| formula | system | method | remark | substitution energy E_sub (Mg on the Si site, elemental solid reference states) [eV] | segregation energy relative to the equivalent site 5.4 Å below the surface (negative if this site is favored) [eV] |
|---|---|---|---|---|---|
| Mg substituting for one Si atom at a depth of 2.1 Å in Sc-terminated ScSi(010) | axis convention c < a < b | RPBE on rescaled rev-vdW-DF2 geometries | the same calculation in rev-vdW-DF2 missed its lab check on pure metals | 2.11 | -0.18 |